{"compound": "ordered AlP₀.₄As₀.₄Sb₀.₂", "space_group": "Cm", "method": "HSE06", "calculated bandgap energy [eV]": 1.5}
{"compound": "ordered Sn₀.₂Ge₀.₈S₀.₂Te₀.₇Se₀.₁", "space_group": "Pm", "method": "HSE06", "calculated bandgap energy [eV]": 0.5}
{"compound": "Pt₃Ti₂Zn", "space_group": "C2/m", "system": "(1 0 0)-oriented surface, film 8.2 angstroms in thickness", "method": "PBEsol", "calculated bandgap energy [eV]": 0.0}
{"compound": "Cd2Ge2PBiAs2", "space_group": "C2", "method": "r2SCAN", "calculated bandgap energy [eV]": 0.0}